When Hf2ZrC3 in P-3m1 is calculated with r2SCAN, the bulk resistivity at room temperature is 14 μΩ-cm.

When Zr2NbC3 in P-3m1 is calculated with r2SCAN, the bulk resistivity at room temperature is 29 μΩ-cm.

As measured, TiO (B1, Fm-3m) has a resistivity of 285 μΩ cm (298 K). We ran PBEsol on TiO in P-62m and found that its bulk resistivity at room temperature is 24 μΩ-cm.

When Sc4TaN5 in I4/m, No. 87 is calculated with r2SCAN, the bulk resistivity at room temperature is 23 μΩ-cm.

When AgCd5 in Cm, No. 8 is calculated with r2SCAN, the bulk resistivity at room temperature is 6 μΩ-cm.

We ran PBEsol on LuNbC2 in R-3m, No. 166 and found that its bulk resistivity at room temperature is 24 μΩ-cm.

When Ca2Pt2In in C2/c is calculated with r2SCAN, the bulk resistivity at room temperature is 30 μΩ-cm.

We ran r2SCAN on hexagonal Pd2Ge and found that its bulk resistivity at room temperature is 17 μΩ-cm.

We ran r2SCAN on Ho2Pt6B in R-3m, No. 166 and found that its bulk resistivity at room temperature is 33 μΩ-cm.

When YAgIn2 in I4/mmm, No. 139 is calculated with r2SCAN, the bulk resistivity at room temperature is 17 μΩ-cm.

We ran r2SCAN on Er2NCl2 in P-3m1, No. 164 and found that its bulk resistivity at room temperature is 53 μΩ-cm.

We ran r2SCAN on Zr4Ta2C5 in C2/m and found that its bulk resistivity at room temperature is 24 μΩ-cm.